DFT results

At the ωB97X-D3(BJ) level, gaseous Mo(CO)5(thf)⁻ (doublet, in loosely held pieces, anion of: pentacarbonyl(tetrahydrofuran)molybdenum) shows a zero-point energy of 4.325 eV. At the r²SCAN level, interstitial O next to interstitial O in cubic Y2O3 in Ia-3 (charge -2, C1 symmetry, local vibrational mode: the 4th highest of 4, mostly of atoms other than the defect's O and O) (remark: may lie within the host's longitudinal optical band) shows a share of the mode's kinetic energy (on an O 2.65 Å from the defect's O) of 0.20, a share of the mode's kinetic energy (on an O 2.63 Å from the defect's O) of 0.18, a share of the mode's kinetic energy (on an O 2.59 Å from the defect's O) of 0.10, a share of the mode's kinetic energy (on an O 2.69 Å from the defect's O) of 0.07, a share of the mode's kinetic energy (on the defect's O nearest to Y) of 0.07 and a share of the mode's kinetic energy (on an O 2.64 Å from the defect's O) of 0.02. According to transition-state theory with Eckart tunneling on r2SCAN-D4//ωB97X-D3(BJ), the gas-phase abstraction Ru(Me-amd)2(CO)2 + CH3 → Ru(CH3NC(CH2)NCH3)(Me-amd)(CO)2 + CH4 (Me-amd: N,N'-dimethylacetamidinate) (remark: not checked against measurements) has a log10 of the rate constant in cm³ molecule⁻¹ s⁻¹ (100 °C, high-pressure limit) of -15.9, a log10 of the rate constant in cm³ molecule⁻¹ s⁻¹ (200 °C, high-pressure limit) of -15.4, a log10 of the rate constant in cm³ molecule⁻¹ s⁻¹ (300 °C, high-pressure limit) of -15.1 and a log10 of the rate constant in cm³ molecule⁻¹ s⁻¹ (400 °C, high-pressure limit) of -14.7. At the rev-vdW-DF2 level, the band of the N-H stretch of weakly hydrogen-bonded NH2 bonded to Hf and Si (the higher in wavenumber of 2 such; one mode per cell) at the reacting site after the step N-H* + HfBr4 → N-HfBr3* + HBr on (0001) face of beta-Si3N4 carrying 6.0 NH2 sites and 6.0 NH sites per nm² (lateral cell size 1.5 nm²) (remark: such values missed their lab check in r2SCAN+rVV10; the product may have lower forms) shows a harmonic wavenumber of 3404 cm-1. According to DD-r2SCAN, an As_O center in α-aluminium oxide in #167 (spin-polarized, total moment 1 μB at charge state +4 and 0 μB at charge state +3) (remark: it has rearranged away from the named sites; an unsure charge correction; such barriers missed their lab check, and real ones can be far lower) has a classical capture barrier from the configuration-coordinate curves (hole capture at charge +3) of 1.49 eV and a Marcus capture barrier (hole capture at charge +3) of 0.85 eV. At the HSE level, In on Ge's site next to a vacancy of Ge in diamond-cubic Ge in Fd-3m (at the measured lattice, charge -2, spin 1/2, about C2h symmetry, nucleus: Ge with 3 Ge at 2.45 to 2.50 Å and 1 In at 2.86 Å, with the most spin, mean of 4 alike) (remark: probably depends on the cell's size; sensitive to the k-mesh; the isotropic part lacks core polarization) shows a principal ⁷³Ge hyperfine value (smallest in size) of -51.7 MHz, a principal ⁷³Ge hyperfine value (middle in size) of -52.1 MHz and a principal ⁷³Ge hyperfine value (largest in size) of -68.0 MHz. At the harmonic transition-state theory on r2SCAN+rVV10//rev-vdW-DF2 level, bond cleavage in O3* to yield O2* and O* on Ir(111) with an acetylacetonate adlayer of 1.9 ligands nm⁻² (1.61 nm² cell, acac: acetylacetonate) (remark: the same calculation in rev-vdW-DF2 missed its lab check on clean surfaces' barriers; an adsorbed state may be short-lived; no saddle was found on the path) shows a log10 of the backward rate constant in s⁻¹ (300 °C, per site at unit coverages) of -7.2. According to rev-vdW-DF2, the band of the N-C stretch of CH2 bonded to C and N (mixed with the rock of CH3 bonded to C; C-C stretch of CH3 bonded to C; the 3rd highest in wavenumber of 3 such; one mode per cell) at the reacting site before the step O-H* + O-Hf(NEtMe)3* → (O)2Hf(NEtMe)2* + HNEtMe (earlier: Hf(NEtMe)4 binds at O-H and loses NEtMe as HNEtMe) on a-SiO2 surface at a coverage of 4.1 OH/nm² (lateral cell size 1.5 nm²) (remark: not checked against measurements; one small patch, and a learned potential made the glass) has an infrared intensity (per cell, field normal to the surface) of 0.0 km/mol.